Simulation summary

LAK run on In2Ga3P2Sb3 (R3m) finished: calculated energy band gap = 0.0 eV
r2SCANh run on ScInO3 (Pmn21), on the lattice of YScO3 finished: calculated energy band gap = 3.4 eV
DFT-PBEsol run on monoclinic ZrO2, -3% uniaxial deformation along [001] finished: calculated energy band gap = 3.8 eV; vs expt.: unstrained ZrO2 (monoclinic, P21/c): band gap = 5.83 eV (direct)
DFT (LDA) run on MgSnS2 (magnesium tin sulfide) (P4/mmm) finished: calculated energy band gap = 0.0 eV
DFT-HSE06 run on BiO2 (C2/c) finished: calculated energy band gap = 2.2 eV; vs expt.: optical gap = 2.0 eV (monoclinic, powder, UV-Vis diffuse reflectance)
optB88-vdW run on intermetallic YAg (Cmcm) finished: calculated energy band gap = 0.0 eV; vs expt.: YAg (B2 (CsCl type), Pm-3m): band gap = 0 eV (a metal, no gap)
DD-RSH-CAM run on monoclinic Y2O3 finished: calculated energy band gap = 6.9 eV; vs expt.: Y2O3 (Ia-3): band gap = 5.6 eV (approximate)
DFT-PBEsol run on intermetallic Fe3Cu4 (R3), biaxially strained by +3% in the (10-10) plane finished: calculated energy band gap = 0.0 eV
DFT-HSE06 run on FeRuPt4Ni4 (P4mm), +0.75% biaxial strain in the (110) plane finished: calculated energy band gap = 0.0 eV
DFT-r2SCAN run on Hf2GeSiO8 (I-4), +1.5% biaxial strain parallel to (001), zero out-of-plane strain finished: calculated energy band gap = 5.0 eV
optPBE-vdW run on CuC6F5 (Cmcm) finished: calculated energy band gap = 2.4 eV
DFT-HSE06 run on KGe6 (Cmcm) finished: calculated energy band gap = 0.0 eV
DFT-HSE06 run on K4Au2PBi (Amm2), [100] axis strained by +2%, remaining dimensions unchanged finished: calculated energy band gap = 1.5 eV
DFT (LDA) run on Mg2SnGeS6 (R3) finished: calculated energy band gap = 0.9 eV
DFT (LDA) run on intermetallic MnZn (P4/mmm), spiral magnetic structure, 120° turn angle finished: calculated energy band gap = 0.0 eV
rev-vdW-DF2 run on Al2Se5 (aluminum selenide) (C2/m) finished: calculated energy band gap = 1.2 eV
r2SCAN+D3(BJ) run on Ta2Te3 (tantalum telluride) (C2/m), +1% biaxial strain parallel to (001), zero out-of-plane strain finished: calculated energy band gap = 0.0 eV
rVV10 run on C3H7NO2 (P-1), pressure: 1 GPa (remark: doubtful: it relaxed to a cell whose proportions differ from the given one's by over 8%) finished: calculated energy band gap = 5.6 eV
PBEsol+SOC run on α-Co (P63/mmc), magnetic configuration: parallel finished: calculated energy band gap = 0.0 eV; vs expt.: Co (P63/mmc): band gap = 0 eV (a metal, no gap)
AM05 run on intermetallic CoSn4 (P4/nbm) finished: calculated energy band gap = 0.0 eV
MS-PBEl run on AgAl5 (P-3m1) finished: calculated energy band gap = 0.0 eV
HSE06+D3(BJ) run on C6HF5O (Cc), -1% uniaxial deformation along [100] finished: calculated energy band gap = 4.3 eV
mBJ run on Cu2BiAlSe4 (copper bismuth aluminum selenide) (I-42m), in the Cu2TlAlSe4 lattice finished: calculated energy band gap = 0.6 eV
DFT-HSE06 run on GaAl7P2As6 (Pm), -1% biaxial strain in the (100) plane finished: calculated energy band gap = 2.0 eV